Task: estimate the HSE06 (partly with r2SCAN force constants) + T-matrix and Boltzmann transport result for interstitial Fe in cubic In2O3 (defect charge +2, spin moment 4 μB, phonon-electron scattering not included) (remark: the same calculation in r2SCAN missed its lab check on dopants that give free carriers; the defect's scattering is probably a little low; leaves out scattering by the defect's spin or reorientation; may not be converged in the phonon mesh; rough, as an atom is too loosely held to be harmonic; rough, as it relaxed to another structure than r2SCAN's; that move may be an artifact of one k-point).
Answer: phonon thermal conductivity at 300 K and a defect density of 1 × 10¹⁷ cm⁻³ 12.7 W/m·K, kL (300 K, defect conc. 1e18 cm⁻³) 12.5 W/m·K, lattice thermal conductivity at 300 K for a defect concentration of 1 × 10¹⁹ cm⁻³ 10.9 W/m·K and lattice heat conductivity for 1 × 10²⁰ defects per cubic centimetre at 300 K 7.03 W/m·K

Q: What does r2SCAN + T-matrix and Boltzmann transport give for interstitial Cu in 4H-CSi (4H phase, defects with charge +1, ignoring phonon scattering by free carriers, mean over crystal directions) (remark: this method missed its lab check on dopants that give free carriers; the defect's scattering is probably a little low; rough, as it's largely extrapolated to long waves)?
A: The lattice thermal conductivity at 300 K for a defect concentration of 1 × 10²¹ cm⁻³ is 69.8 W/m·K.

Task: estimate the r2SCAN + T-matrix and Boltzmann transport result for W incorporated on the Ga sublattice in zinc-blende GaP (defect charge +1, spin moment 2 μB, concentration 1·10²⁰ cm⁻³, neglecting scattering by free electrons and holes) (remark: this method missed its lab check on dopants that give free carriers; the defect's scattering is probably a little low; leaves out scattering by the defect's spin or reorientation).
Answer: LTC at 300 K with the defect modelled solely by changes in interatomic force constants 70.8 W/m·K

Task: estimate the r2SCAN + T-matrix and Boltzmann transport result for Sb on Si's site in β-Si3N4 in P63/m (charge -1, Sb relaxed off the site, like an interstitial beside a vacancy, no free-carrier scattering, 1e20 defects/cm³, averaged over directions) (remark: this method missed its lab check on dopants that give free carriers; this method makes the pure crystal's conductivity far too high).
Answer: lattice thermal conductivity at 300 K with defect scattering from the mass difference only 84.5 W/m·K